Q: What does PBE give for the (100) surface of Ni2GaAs (Pmn21) (5.1 Å film)?
A: The workfunction is 4.67 eV.

Q: What does PBE give for the (010) surface plane of MnNbP (Pnma, no. 62) (3.6 Å thick layer)?
A: The workfunction is 4.27 eV.

Task: estimate the PBEsol result for the (010) surface of WMoSi4 (Cmmm) (7.8 Å film).
Answer: workfunction 4.45 eV

Task: estimate the PBEsol result for the (100) surface plane of IrTiO₄ (Cmmm, no. 65) (12.8 Å thick layer).
Answer: workfunction 5.94 eV

Task: estimate the WC result for a Sb-for-Te substitution (6-fold site) in a sheet of bismuth telluride (1-in-21 replacement).
Answer: workfunction 5.31 eV

In the lab, SrB6 (Pm-3m) shows a work function of 2.67 eV (thermionic emission).
Task: estimate the r²SCAN result for the (110) surface of SrB6 (Pm-3m) (11.9 Å film).
Answer: workfunction 4.88 eV

Task: estimate the PBEsol result for the (110) surface of B2 IrAl (Pm-3m) (19.0 Å film).
Answer: workfunction 5.08 eV

Q: What does SCAN give for the (001) surface plane of Ag₇Ca₂ (Cmcm, no. 63) (14.3 Å thick layer)?
A: The workfunction is 4.01 eV.